DFT results

| Formula | Space group | System | Functional | Remark | Shortest Zn–O bond in the Zn dislocation core [Å] | Longest Zn–O bond length in the Zn dislocation core [Å] |
|---|---|---|---|---|---|---|
| zinc monoxide | #186 | 90° Shockley partial on (0001), Burgers vector 1/3⟨1-100⟩, line along ⟨11-20⟩, glide plane (0001), core structure: glide set, unreconstructed, dipole array with cores 15 Å apart | DFT (r2SCAN) | not checked against measurements; the cell has little or no gap, so it may not be converged | 1.88 | 2.20 |